Cu2ZnSiTeSe3 (space group Cm, monoclinic), Zr atom occupying a Cu lattice site by r²SCAN, against HSE06's band edges => defect's donor level, below the conduction-band bottom 0.40 eV, defect's deepest level, from the nearer band edge 0.59 eV
CdZn7Ta8O28 (space group C2, monoclinic) by r²SCANh => computed least direct gap 4.71 eV, computed band gap with spin-orbit coupling 4.70 eV, density 7.08 g/cm³, energy above competing phases 96 meV/atom
Nd2GeP (space group Cmcm) by DFT-HSE06 => formation energy -1.37 eV/atom
PrPt4In (space group F-43m, cubic), (111)-oriented surface by DFT-r2SCAN => surface energy 1.33 J/m2
Ruddlesden-Popper Sr2TiO4 (space group I4/mmm) by DFT-r2SCAN => share of the equilibrium shape on {001} 37.7 %
Mn2CoSn3 (space group Cmmm) by DFT-r2SCAN => density 7.48 g/cm³, energy above competing phases 79 meV/atom, cohesive energy 3.50 eV/atom, states at Fermi level 0.58 per eV per atom
Hf3Rh4Si4 (space group Immm, orthorhombic), (114)-oriented surface by DFT-r2SCAN => surface energy 2.18 J/m2
Sc2Ti3Si4 (space group Pnma, orthorhombic), (031)-oriented surface by DFT-r2SCAN => surface energy 1.89 J/m2
ZrGeSb (space group P4/nmm, tetragonal), (001)-oriented surface by the study of adsorption in HSE06+D4 (starting from r²SCAN's structures) => adsorption energy of H by HSE06+D4 -0.23 eV, adsorption energy of OH by HSE06+D4 0.11 eV, adsorption energy of H less that of OH by HSE06+D4 -0.34 eV
CaLaAuSi3 (space group P6/mmm) by DFT-r2SCAN => formation energy -0.78 eV/atom
TiMoN2 (space group Pmmn, orthorhombic), single fluorine impurity atom by DFT-r2SCAN => heat of solution of F on N's site -0.45 eV, heat of solution of F on N's site at saturation 3.49 eV, change of volume by one atom of F on N's site 4.3 Å³
Mg3BN3 (space group P63/mmc) by DFT-r2SCAN => electrons' distance to the next band at their edge 0.55 eV, holes' least distance to the next band, among the states near their edge 0.00 eV, hole mass in the lightest direction 2.20 mₑ, distance from the holes' edge to the other spin's 0.00 eV, holes' distance to the next band at their edge 0.00 eV
TmAgMo2O8 (space group P4/nnc, tetragonal) by DFT-HSE06 => density 6.23 g/cm³, energy above competing phases 23 meV/atom
AuIr7N16 (space group P1, triclinic), (11-1)-oriented surface by DFT-r2SCAN => surface energy 0.74 J/m2
Sc2Ge3O9 (space group P63/mcm, hexagonal) by DD-r²SCANH with spin-orbit coupling => excess of the least direct gap over the band gap by DD-r2SCANH 0.14 eV
Y5Ru2 (space group C2/c, monoclinic), (111)-oriented surface by DFT-r2SCAN => surface energy 1.07 J/m2